Al2O3/GaN(0001) stack, O atom (bonded to 2 Al at 1.80 to 1.87 Å and 1 Ga at 1.84 Å; 2.9 Å from the defect's centre; 0.7 Å into the amorphous Al2O3 from the interface at the Ga face (0001) of GaN) at an O vacancy with added 2 H (charge 0; 0.7 Å into the amorphous Al2O3 from the interface at the Ga face (0001) of GaN) in a stack by r2SCAN ΔSCF on HSE06 geometries (remark: atoms' shifts narrowly missed their lab check; one small model of the interface; the glass has partly ordered) → core-level O 1s binding-energy shift (relative to the same atom without the defect) 0.06 eV